DFT results

ordered AlSe0.25S0.75 in #6 | GGA-PBEsol | ρ 2.505 g/cm³ | mean nearest-neighbour distance 2.319 Å | a-axis length 5.487 Å | b 3.649 Å | unit-cell edge length c 9.375 Å | ∠(a, c) of the conventional cell 90.71 degrees
Sn4Si3C in #156 | r²SCAN | ρ 4.795 g/cm³ | mean nearest-neighbour distance 2.433 Å | a-axis length 4.080 Å | unit-cell edge length c 13.72 Å | average first-shell bond length around the Sn site 2.575 Å
Ta3Nb4N7 in C2/m | GGA-PBEsol | mean density of states in a window of roughly ±0.4 eV centred on EF 0.388 states/eV per atom
VInCa2O6 in #14 | LAK (remark: doubtful: it includes the strain energy of another functional's geometry) | heat of formation -2.7 eV atom⁻¹